DFT results

formula	space group	system	functional	remark	work function [eV]
Fe4IrAl5	P4/mmm	(110) surface, 4.1 Å film	HSE06	doubtful	4.50